Calculations on Si(Hf)-Lu(Hf) in monoclinic hafnium oxide (charge -1, C1 symmetry, atom: the defect's Si, with 4 O as neighbours) with r2SCAN yield a single-atom spring constant k_max along the stiffest direction with all other atoms clamped of 40.5 eV/Å², an on-site IFC (intermediate axis, other atoms fixed) of 37.3 eV/Å² and a lowest eigenvalue of the single-atom Hessian (all other atoms frozen) of 29.0 eV/Å².

Calculations on the dissociative attachment of a free electron to N2H (gas phase, products NH⁻ and N) (parent molecule: diazenyl radical) with B2GP-PLYP-D3(BJ)//ωB97X-D3(BJ) (remark: not checked against measurements; the neutral has a lower form) yield a minimum energy thermochemically required for the reaction at 0 K of 5.62 eV.

With HSE06 on r2SCAN geometries, we obtain for an In atom (neighbours O at 2.08, 2.09 and 2.10 Å; nearest metal Zn at 3.19 Å; 1.75 Å from the defect) with the most spin in its sphere at an O vacancy (charge +1; the missing O was bonded to 4 In; nearest metals In at 1.7 Å, In at 2.4 Å, In at 2.5 Å, In at 2.8 Å and Zn at 3.6 Å) in amorphous indium zinc oxide with an atomic In:Zn ratio of 2:1 (remark: not checked against measurements; a learned potential made the glass; it may ionize in a larger cell; this method's Ga and In couplings were 30 to 70% too small in two measured radicals; the isotropic part lacks core polarization; this form is never the stable one in HSE06) a ¹¹⁵In Fermi contact hyperfine coupling of 3912 MHz, a principal hyperfine parameter Aii of ¹¹⁵In (smallest in magnitude) of 3823 MHz, an intermediate-magnitude principal value of the ¹¹⁵In hyperfine tensor of 3826 MHz and a principal hyperfine parameter Aii of ¹¹⁵In (largest in magnitude) of 4088 MHz.

With B3LYP-D4/C-PCM with 12 explicit outer waters, we obtain for [In(C3H3O4)(H2O)5]²⁺ in aqueous solution (octahedral, singlet, ligand bound by 1 carboxyl O, protonated at carboxyl O; ligand, in any protonation state: malonate) a mean In–O_carboxyl distance of 2.183 Å, a d_avg(In–OH₂) of 2.195 Å, a number of solute–H···OH₂ hydrogen bonds to the outer waters of 9 and a number of solute–outer water hydrogen bonds with the solute as acceptor of 3.

Calculations on interstitial H in a non-crystalline In-Ga-Zn mixed oxide (In:Ga:Zn = 3:2:1 by moles of metal) (174-atom supercell, sample 7) with HSE06 + transition-state theory with r2SCAN prefactors (remark: a learned potential made the glass; the activation energy is too high, to judge by measurements) yield an Ea(D) of the defect (q = +1, 100–400 °C) of 1.37 eV and a log10 of the pre-exponential factor of the diffusion coefficient in cm²/s, q = +1, from 100 to 400 °C of -0.7.

Calculations on α-PbO2-type TiO2 with 1 Pb substituted for Ti and 1 O vacancy per 8 formula units (lowest-energy configuration found, zero stress, space group P1) with r2SCAN+rVV10 (remark: not checked against measurements; the α-PbO2-type cell is partly reconstructed; the α-PbO2-type cell's phonons weren't tested) yield an average length of the bonds to lead of 2.506 Å, an effective coordination number (ECN) of lead of 6.1, an average length of the bonds to titanium of 1.914 Å and an effective coordination number (ECN) of titanium of 5.

Calculations on the gas-phase reaction Hf(MeCp)2Me(OMe) + NH3 → Hf(MeCp)Me(NH2)(OMe) + MeCpH with r2SCAN-D4//PBE0-D3(BJ) (remark: not checked against measurements; the barrier from the reactants' complex may be much higher) yield an enthalpy of activation, ΔH‡, at T = 298 K for a single step, with separated reactants as the zero of enthalpy of 111.5 kJ/mol.

With r2SCAN, we obtain for an O atom (bonded to 3 In and 1 Zn; 2.42 Å from the defect) at an O vacancy (charge +2; the missing O was bonded to 2 In, 1 Ga and 1 Zn; nearest metals In at 2.3 Å, Zn at 2.4 Å, In at 2.5 Å, Ga at 2.8 Å and Zn at 3.3 Å) in InGaZnO4 in the amorphous state (remark: not checked against measurements; a learned potential made the glass; without the cell's charged background, about 0.2 eV higher per unit of positive charge; with the core hole its sign may differ) an initial-state contribution to the O 1s binding energy shift from the average over O atoms in the defect-free film of 0.80 eV and a change in the atom's initial-state O 1s binding energy on introducing the defect of 0.55 eV.